First-principles data

r²SCAN run on amorphous InGaZnO4 (cooled at 3 K/ps), O atom (bonded to 1 In, 1 Ga and 1 Zn; 2.94 Å from the defect) at an O vacancy (charge 0; the missing O was bonded to 2 Ga and 1 Zn; nearest metals Zn at 1.4 Å, Ga at 1.6 Å, Ga at 2.6 Å, Ga at 3.2 Å and Zn at 3.5 Å) (remark: not checked against measurements; a learned potential made the glass; with the core hole its sign may differ) finished: O 1s binding energy shift in the initial-state approximation, relative to the O mean in the pristine film = -0.41 eV, initial-state ΔBE(O 1s) vs. the same atom without the defect = -0.08 eV